Computed values

PBEsol on HSE06 geometries gives a Cr-for-Si substitution (Cr_Si) in 4H-silicon carbide (P6₃mc) (4H polytype, charge +1, spin 1/2, on the hexagonal site of Si, about C1 symmetry, nucleus: Si with 4 C at 1.87 to 1.91 Å, 3.1 Å from the atom with the most spin, the lower in isotropic coupling's size of 2 such) (remark: the isotropic part lacks core polarization) an isotropic ²⁹Si hyperfine coupling a of -8.45 MHz and an axial ²⁹Si hyperfine coupling b (A∥ = a + 2b) of -0.98 MHz.

r²SCAN on HSE06 geometries predicts that Te on Si's site in diamond cubic Si (Fd-3m) (charge +1, spin 1/2, about Td symmetry, nucleus: Si with 4 Si at 2.35 to 2.36 Å, 3.87 Å from the atom with the most spin, mean of 12 alike) (remark: probably depends on the cell's size; sensitive to the k-mesh; the isotropic part lacks core polarization) has an isotropic ²⁹Si hyperfine coupling a of -2.53 MHz and an axial ²⁹Si hyperfine coupling b (A∥ = a + 2b) of -0.68 MHz.